Al vacancy near the SiO$_2$/Al$_{0.25}$Ga$_{0.75}$N interface, polar faces of Al$_{0.25}$Ga$_{0.75}$N, Al$_{0.25}$Ga$_{0.75}$N side of interface 1 (metal face (0001), against SiO$_2$), 5.8 Å deep, coordinated by 4 N; TASK (remark: one site in one model; not converged with the cell's size; the same calculation in HSE06 missed its lab check); -1/-2 trap level above the Al$_{0.25}$Ga$_{0.75}$N valence band edge 1.12 eV